Simulation summary

formula & space group & functional & result \\
\hline
ThPdBaSe$_{3}$ & Cmcm & HSE06 hybrid DFT & calculated E$_{g}$ (direct) 1.43 eV; calculated band gap with SOC 1.36 eV; calculated minimum direct band gap with spin-orbit coupling 1.43 eV \\
Rh$_{3}$Co$_{3}$CaAs$_{4}$ & P-6m2 & r2SCAN meta-GGA & calcium electric field gradient (V$_{zz}$) -0.38 ×10²¹ V/m²; EFG asymmetry (Ca) 0.58; magnitude of C$_{Q}$(Ca) 0.377 MHz; frequency of the uppermost Ca NQR line 0.078 MHz; cobalt electric field gradient (V$_{zz}$) 1.76 ×10²¹ V/m²; EFG asymmetry (Co) 0.82 \\